Cu3Ni in No. 65 by DFT-r2SCAN → mean density of states in a window of roughly ±0.2 eV centred on E_F 0.479 states/eV per atom, average Fermi velocity 5.827 10⁵ m/s